compound & symmetry & theory & D(E) averaged from about 0.4 eV below to about 0.4 eV above EF [states/eV per atom] & electron spin polarization in an energy window around EF [%] & maximum atom-resolved spin moment [μB] \\
\hline
orthorhombic Fe6Co5Pd & Pmmm & PBEsol & 0.998 & -70.05 & 2.758 \\